Computed values

formula; case; theory; remark; vacuum-level shift ΔE_vac from the unmodified surface, with the slab-interior potential as reference [eV]
F-modified GaN(0001) surface (3 F per 4 top Ga) after exchanging 3.8 N per nm² for 3 F each; 1.05 nm² supercell; rev-vdW-DF2//r2SCAN+rVV10; "a rebuilt layer, which a real surface needn't reach; the polar slab has an unscreened field"; -0.03
GeO2(110) (rutile, initially clean) + 3.7 HCl(ads) per nm²; 1.07 nm² supercell; rev-vdW-DF2//r2SCAN+rVV10; sensitive to the slab's thickness; -0.26
surface of amorphous Al2O3, initially clean, on which O atoms at an areal density of 2.7 nm⁻² have each been replaced with 2 Br; 1.11 nm² supercell; r2SCAN+rVV10; "a rebuilt layer, which a real surface needn't reach; one patch of a glass that a learned potential made"; 0.66
bare buckled-dimer Si(100), p(2×2) cell, following iodine adsorption to 5.1 × 10¹⁴ cm⁻²; 1.18 nm² supercell; RPBE//r2SCAN+rVV10; r2SCAN+rVV10 missed its lab check on level shifts; 0.12
O/InP(110) with 0.7 O atoms nm⁻² adsorbed on the originally clean surface; 1.47 nm² supercell; RPBE//r2SCAN+rVV10; "r2SCAN+rVV10 missed its lab check on level shifts; this coverage is unstable against its neighbours, or a lower structure was missed"; 0.24